Simulation summary

Formula, Case, Functional, Remark, Infrared intensity per cell for polarization perpendicular to the surface [km/mol]
α-cristobalite SiO2(101) with 4.9 single silanols per nm², "band of the O-H stretch of OH bonded to Hf (the 2nd highest in wavenumber of 3 such; one mode per cell) at the reacting site before the step Hf-O-H* + SiCl4 → Hf-O-SiCl3* + HCl (earlier: HfCl4 binds at O-H and loses Cl as HCl, then H2O replaces the grafted group's Cl with OH, releasing HCl (three times)), 1.6 nm² cell", r2SCAN+rVV10, not checked against measurements, 0.3